Calculated properties

| Crystal | Case | Functional | Remark | Initial-state O 1s binding-energy shift (relative to its element's mean in the defect-free film) [eV] | Initial-state O 1s binding-energy shift (relative to the same atom without the defect) [eV] |
|---|---|---|---|---|---|
| amorphous 2:1:3 indium-gallium-zinc oxide | O atom (bonded to 2 In, 1 Ga and 1 Zn; 3.15 Å from the defect) at an O vacancy (charge +2; the missing O was bonded to 1 In, 1 Ga and 2 Zn; nearest metals Zn at 2.2 Å, Ga at 2.3 Å, Zn at 2.4 Å, In at 2.6 Å and Zn at 3.4 Å) | DFT (r2SCAN) | not checked against measurements; a learned potential made the glass; without the cell's charged background, about 0.2 eV higher per unit of positive charge; with the core hole its sign may differ | 0.56 | 0.23 |
| indium zinc oxide (amorphous, 1 In per 1 Zn) | O atom (of a hydroxyl; neighbours Zn at 2.07 Å (which has 4 O), Zn at 2.07 Å (4 O), Zn at 2.07 Å (4 O); H at 0.987 Å; 0.99 Å from the defect) at interstitial H (charge +1; as a hydroxyl; nearest metals Zn at 2.3 Å, Zn at 2.3 Å, Zn at 2.6 Å, Zn at 2.9 Å and In at 3.0 Å) | DFT (r2SCAN) | not checked against measurements; a learned potential made the glass; without the cell's charged background, about 0.2 eV higher per unit of positive charge; with the core hole its sign may differ | 0.73 | 0.92 |
| indium gallium oxide (amorphous, 1 In per 2 Ga) | O atom (bonded to 1 In and 2 Ga; 3.13 Å from the defect) at interstitial H (charge -1; as a hydroxyl; nearest metals Ga at 2.4 Å, In at 2.7 Å, Ga at 2.8 Å, Ga at 3.1 Å and Ga at 3.2 Å) | DFT (r2SCAN) | not checked against measurements; a learned potential made the glass; metals trap two of the electrons, and in HSE06 such forms are almost never as stable as charge +1; includes a lasting rearrangement of the glass; without the cell's charged background, about 0.2 eV higher per unit of positive charge; with the core hole its sign may differ | -0.19 | 0.23 |
| amorphous 2:1:1 indium-gallium-zinc oxide | O atom (bonded to 2 In, 1 Ga and 1 Zn; 3.00 Å from the defect) at an O vacancy holding two H (charge +2; as one H on metal and a hydroxyl; the missing O was bonded to 1 In, 2 Ga and 1 Zn; nearest metals Ga at 1.7 Å, Zn at 2.0 Å, In at 2.2 Å, Ga at 2.9 Å and In at 3.8 Å) | DFT (r2SCAN) | not checked against measurements; a learned potential made the glass; without the cell's charged background, about 0.2 eV higher per unit of positive charge; with the core hole its sign may differ | 0.30 | 0.26 |
| indium zinc oxide (amorphous, 2 In per 1 Zn) | O atom (bonded to 4 In; 2.98 Å from the defect) at interstitial H (charge +1; as a hydroxyl; nearest metals In at 2.6 Å, In at 2.7 Å, In at 2.8 Å, In at 2.9 Å and In at 3.0 Å) | DFT (r2SCAN) | not checked against measurements; a learned potential made the glass; without the cell's charged background, about 0.2 eV higher per unit of positive charge; with the core hole its sign may differ | 0.64 | 0.14 |
| amorphous In-Ga-Zn oxide (In:Ga:Zn = 1:1:4) | O atom (bonded to 3 In; 3.98 Å from the defect) at interstitial H (charge -1; as H on metal; nearest metals Zn at 1.6 Å, Zn at 1.7 Å, In at 2.9 Å, In at 2.9 Å and Zn at 3.0 Å) | DFT (r2SCAN) | not checked against measurements; a learned potential made the glass; usually not the lowest form at this charge; without the cell's charged background, about 0.2 eV higher per unit of positive charge; with the core hole its sign may differ | -0.48 | -0.01 |
| amorphous 3:2:1 indium-gallium-zinc oxide | O atom (bonded to 3 In and 1 Zn; 3.62 Å from the defect) at interstitial H (charge -1; as a hydroxyl; nearest metals Ga at 2.3 Å, In at 2.5 Å, Ga at 2.5 Å, In at 2.6 Å and In at 2.9 Å) | DFT (r2SCAN) | not checked against measurements; a learned potential made the glass; metals trap two of the electrons, and in HSE06 such forms are almost never as stable as charge +1; includes a lasting rearrangement of the glass; without the cell's charged background, about 0.2 eV higher per unit of positive charge; with the core hole its sign may differ | 0.44 | -0.14 |
| gallium zinc oxide (amorphous, 2 Ga per 1 Zn) | O atom (bonded to 3 Ga and 1 Zn; to 2 Ga and 1 Zn without the defect; 2.60 Å from the defect) at interstitial H (charge -1; as H on metal; nearest metals Zn at 1.7 Å, Ga at 1.7 Å, Ga at 3.2 Å, Ga at 3.3 Å and Ga at 3.4 Å) | DFT (r2SCAN) | not checked against measurements; a learned potential made the glass; usually not the lowest form at this charge; includes a lasting rearrangement of the glass; without the cell's charged background, about 0.2 eV higher per unit of positive charge; with the core hole its sign may differ | -0.39 | -0.16 |
| indium gallium oxide (amorphous, 1 In per 1 Ga) | O atom (bonded to 3 In and 1 Ga; 3.07 Å from the defect) at an O vacancy (charge 0; the missing O was bonded to 3 In and 1 Ga; nearest metals In at 1.7 Å, Ga at 1.8 Å, In at 2.2 Å, In at 2.6 Å and Ga at 3.0 Å) | DFT (r2SCAN) | not checked against measurements; a learned potential made the glass; with the core hole its sign may differ | -0.18 | 0.03 |
| amorphous In-Zn oxide (In:Zn = 1:3) | O atom (bonded to 2 In and 2 Zn; 3.28 Å from the defect) at an O vacancy with one H 2.5 Å away (charge -1; as H on metal; the missing O was bonded to 1 In and 3 Zn; the metals nearest to the vacant site are Zn at 1.5 Å, Zn at 1.7 Å, In at 2.1 Å, Zn at 2.1 Å and Zn at 3.1 Å) | DFT (r2SCAN) | not checked against measurements; a learned potential made the glass; it may ionize in a larger cell; metals trap two of the electrons, and in HSE06 such forms are almost never as stable as charge +1; without the cell's charged background, about 0.2 eV higher per unit of positive charge; with the core hole its sign may differ | -0.11 | -0.05 |
| amorphous 4:1:1 indium-gallium-zinc oxide | O atom (bonded to 1 In, 1 Ga and 2 Zn; 3.61 Å from the defect) at interstitial H (charge +1; as a hydroxyl; nearest metals Zn at 2.4 Å, Zn at 2.5 Å, In at 2.6 Å, Ga at 2.6 Å and Ga at 2.8 Å) | DFT (r2SCAN) | not checked against measurements; a learned potential made the glass; without the cell's charged background, about 0.2 eV higher per unit of positive charge; with the core hole its sign may differ | 0.39 | 0.12 |
| amorphous 1:2:1 indium-gallium-zinc oxide | O atom (bonded to 2 In, 1 Ga and 1 Zn; 2.96 Å from the defect) at an O vacancy with one H 3.9 Å away (charge -1; as H on metal; the missing O was bonded to 1 In and 2 Ga; the metals nearest to the vacant site are In at 1.4 Å, Ga at 1.7 Å, Zn at 2.2 Å, Ga at 2.8 Å and Zn at 3.6 Å) | DFT (r2SCAN) | not checked against measurements; a learned potential made the glass; metals trap two of the electrons, and in HSE06 such forms are almost never as stable as charge +1; without the cell's charged background, about 0.2 eV higher per unit of positive charge; with the core hole its sign may differ | 0.19 | 0.44 |
| amorphous In-Ga-Zn oxide (In:Ga:Zn = 5:1:6) | O atom (bonded to 3 In and 1 Zn; to 4 In and 1 Zn without the defect; 2.77 Å from the defect) at an O vacancy holding one H (charge -1; as H on metal; the missing O was bonded to 4 In; nearest metals In at 1.5 Å, In at 2.1 Å, In at 2.2 Å, In at 2.5 Å and Zn at 3.7 Å) | DFT (r2SCAN) | not checked against measurements; a learned potential made the glass; it may ionize in a larger cell; metals trap two of the electrons, and in HSE06 such forms are almost never as stable as charge +1; without the cell's charged background, about 0.2 eV higher per unit of positive charge; with the core hole its sign may differ | -0.24 | -0.28 |
| gallium zinc oxide (amorphous, 5 Ga per 1 Zn) | O atom (bonded to 3 Ga; 3.68 Å from the defect) at interstitial H (charge -1; as a hydroxyl; nearest metals Zn at 2.5 Å, Ga at 2.5 Å, Ga at 2.5 Å, Ga at 2.6 Å and Ga at 2.8 Å) | DFT (r2SCAN) | not checked against measurements; a learned potential made the glass; metals trap two of the electrons; includes a lasting rearrangement of the glass; without the cell's charged background, about 0.2 eV higher per unit of positive charge; with the core hole its sign may differ | -0.40 | -0.18 |
| amorphous 2:3:1 indium-gallium-zinc oxide | O atom (bonded to 3 Ga and 1 Zn; to 3 Ga without the defect; 2.72 Å from the defect) at an O vacancy (charge +2; the missing O was bonded to 1 In, 1 Ga and 1 Zn; nearest metals Zn at 2.3 Å, In at 2.4 Å, Ga at 2.6 Å, In at 3.0 Å and In at 3.2 Å) | DFT (r2SCAN) | not checked against measurements; a learned potential made the glass; includes a lasting rearrangement of the glass; without the cell's charged background, about 0.2 eV higher per unit of positive charge; with the core hole its sign may differ | 1.19 | 0.53 |
| indium gallium oxide (amorphous, 3 In per 1 Ga) | O atom (bonded to 2 In and 2 Ga; 3.18 Å from the defect) at interstitial H (charge +1; as a hydroxyl; nearest metals Ga at 2.4 Å, In at 2.6 Å, In at 2.7 Å, In at 3.4 Å and In at 3.6 Å) | DFT (r2SCAN) | not checked against measurements; a learned potential made the glass; without the cell's charged background, about 0.2 eV higher per unit of positive charge; with the core hole its sign may differ | 0.26 | 0.15 |
| amorphous In-Ga-Zn oxide (In:Ga:Zn = 1:3:2) | O atom (bonded to 3 Ga; 3.86 Å from the defect) at interstitial H (charge -1; as H on metal; nearest metals Zn at 1.6 Å, Ga at 1.9 Å, Ga at 2.7 Å, Zn at 2.7 Å and Zn at 3.6 Å) | DFT (r2SCAN) | not checked against measurements; a learned potential made the glass; usually not the lowest form at this charge; without the cell's charged background, about 0.2 eV higher per unit of positive charge; with the core hole its sign may differ | 0.20 | -0.53 |
| indium gallium oxide (amorphous, 2 In per 1 Ga) | O atom (bonded to 2 In and 1 Ga; 3.77 Å from the defect) at an O vacancy (charge 0; the missing O was bonded to 2 In and 2 Ga; nearest metals Ga at 1.6 Å, Ga at 1.7 Å, In at 2.6 Å, In at 2.8 Å and Ga at 3.4 Å) | DFT (r2SCAN) | not checked against measurements; a learned potential made the glass; includes a lasting rearrangement of the glass; with the core hole its sign may differ | 0.42 | 0.05 |
| In2O3 in the amorphous state | O atom (bonded to 4 In; 3.32 Å from the defect) at interstitial H (charge -1; as a hydroxyl; nearest metals In at 2.5 Å, In at 2.6 Å, In at 2.8 Å, In at 2.8 Å and In at 3.0 Å) | DFT (r2SCAN) | not checked against measurements; a learned potential made the glass; it may ionize in a larger cell; metals trap two of the electrons, and in HSE06 such forms are almost never as stable as charge +1; includes a lasting rearrangement of the glass; without the cell's charged background, about 0.2 eV higher per unit of positive charge; with the core hole its sign may differ | -0.05 | 0.04 |
| indium zinc oxide (amorphous, 1 In per 2 Zn) | O atom (bonded to 2 In and 2 Zn; 3.65 Å from the defect) at interstitial H (charge -1; as H on metal; nearest metals Zn at 1.7 Å, Zn at 1.8 Å, In at 2.9 Å, Zn at 3.0 Å and Zn at 3.2 Å) | DFT (r2SCAN) | not checked against measurements; a learned potential made the glass; usually not the lowest form at this charge; without the cell's charged background, about 0.2 eV higher per unit of positive charge; with the core hole its sign may differ | 0.04 | -0.09 |
| amorphous 1:3:6 indium-gallium-zinc oxide | O atom (bonded to 1 In, 1 Ga and 2 Zn; to 1 In, 1 Ga and 1 Zn without the defect; 3.36 Å from the defect) at interstitial H (charge -1; as H on metal; nearest metals Zn at 1.7 Å, Ga at 1.9 Å, Ga at 2.8 Å, In at 2.8 Å and Zn at 2.9 Å) | DFT (r2SCAN) | not checked against measurements; a learned potential made the glass; usually not the lowest form at this charge; without the cell's charged background, about 0.2 eV higher per unit of positive charge; with the core hole its sign may differ | -0.22 | 0.14 |
| amorphous 1:4:1 indium-gallium-zinc oxide | O atom (bonded to 1 In and 2 Ga; 3.64 Å from the defect) at interstitial H (charge +1; as a hydroxyl; nearest metals Ga at 2.2 Å, Zn at 2.4 Å, Ga at 2.7 Å, In at 2.8 Å and In at 2.9 Å) | DFT (r2SCAN) | not checked against measurements; a learned potential made the glass; without the cell's charged background, about 0.2 eV higher per unit of positive charge; with the core hole its sign may differ | -0.46 | 0.09 |
| amorphous 5:1:3 indium-gallium-zinc oxide | O atom (bonded to 3 In and 1 Zn; 3.86 Å from the defect) at an O vacancy holding two H (charge +2; as one H on metal and a hydroxyl; the missing O was bonded to 2 In, 1 Ga and 1 Zn; nearest metals In at 2.2 Å, Zn at 2.2 Å, In at 2.3 Å, Ga at 2.3 Å and In at 3.4 Å) | DFT (r2SCAN) | not checked against measurements; a learned potential made the glass; without the cell's charged background, about 0.2 eV higher per unit of positive charge; with the core hole its sign may differ | 0.12 | 0.12 |
| gallium zinc oxide (amorphous, 1 Ga per 2 Zn) | O atom (bonded to 1 Ga and 2 Zn; 3.01 Å from the defect) at an O vacancy (charge 0; the missing O was bonded to 1 Ga and 2 Zn; nearest metals Ga at 1.5 Å, Zn at 1.5 Å, Zn at 2.1 Å, Ga at 3.2 Å and Zn at 3.4 Å) | DFT (r2SCAN) | not checked against measurements; a learned potential made the glass; with the core hole its sign may differ | -0.60 | -0.04 |
| amorphous In-Ga-Zn oxide (In:Ga:Zn = 1:1:2) | O atom (bonded to 2 In and 1 Ga; 3.63 Å from the defect) at interstitial H (charge -1; as a hydroxyl; nearest metals Ga at 2.3 Å, Zn at 2.5 Å, Ga at 2.5 Å, Ga at 2.8 Å and Zn at 3.0 Å) | DFT (r2SCAN) | not checked against measurements; a learned potential made the glass; metals trap two of the electrons, and in HSE06 such forms are almost never as stable as charge +1; includes a lasting rearrangement of the glass; without the cell's charged background, about 0.2 eV higher per unit of positive charge; with the core hole its sign may differ | 0.04 | -0.06 |
| amorphous In-Zn oxide (In:Zn = 5:1) | O atom (bonded to 3 In and 1 Zn; 3.03 Å from the defect) at an O vacancy holding two H (charge 0; as two H on metals; the missing O was bonded to 3 In; nearest metals In at 1.8 Å, In at 2.3 Å, In at 2.4 Å, In at 3.1 Å and In at 3.3 Å) | DFT (r2SCAN) | not checked against measurements; a learned potential made the glass; with the core hole its sign may differ | -0.16 | -0.04 |
| indium gallium oxide (amorphous, 1 In per 5 Ga) | O atom (bonded to 1 In and 2 Ga; to 1 In and 1 Ga without the defect; 2.79 Å from the defect) at an O vacancy (charge +2; the missing O was bonded to 4 Ga; nearest metals Ga at 2.2 Å, Ga at 2.3 Å, Ga at 3.1 Å, Ga at 3.1 Å and Ga at 3.1 Å) | DFT (r2SCAN) | not checked against measurements; a learned potential made the glass; includes a lasting rearrangement of the glass; without the cell's charged background, about 0.2 eV higher per unit of positive charge; with the core hole its sign may differ | 0.19 | 0.63 |
| amorphous InGaZnO4 of low density (4.75 g/cm³) | O atom (bonded to 1 In, 1 Ga and 1 Zn; 2.72 Å from the defect) at interstitial H (charge +1; as a hydroxyl; nearest metals Ga at 2.4 Å, Zn at 2.6 Å, In at 2.7 Å, Ga at 3.2 Å and Zn at 3.3 Å) | DFT (r2SCAN) | not checked against measurements; a learned potential made the glass; includes a lasting rearrangement of the glass; without the cell's charged background, about 0.2 eV higher per unit of positive charge; with the core hole its sign may differ | 0.17 | -0.20 |
| amorphous Ga-Zn oxide (Ga:Zn = 1:1) | O atom (bonded to 2 Ga and 1 Zn; 3.91 Å from the defect) at an O vacancy (charge +2; the missing O was bonded to 2 Ga and 2 Zn; nearest metals Ga at 1.9 Å, Zn at 2.2 Å, Zn at 2.3 Å, Ga at 3.3 Å and Zn at 3.6 Å) | DFT (r2SCAN) | not checked against measurements; a learned potential made the glass; includes a lasting rearrangement of the glass; without the cell's charged background, about 0.2 eV higher per unit of positive charge; with the core hole its sign may differ | -0.38 | -0.13 |
| amorphous 2:1:2 indium-gallium-zinc oxide | O atom (bonded to 1 In, 1 Ga and 1 Zn; 3.07 Å from the defect) at interstitial H (charge -1; as a hydroxyl; nearest metals Zn at 2.4 Å, In at 2.5 Å, Zn at 2.6 Å, Zn at 3.0 Å and In at 3.0 Å) | DFT (r2SCAN) | not checked against measurements; a learned potential made the glass; it may ionize in a larger cell; metals trap two of the electrons, and in HSE06 such forms are almost never as stable as charge +1; includes a lasting rearrangement of the glass; without the cell's charged background, about 0.2 eV higher per unit of positive charge; with the core hole its sign may differ | 0.22 | 0.02 |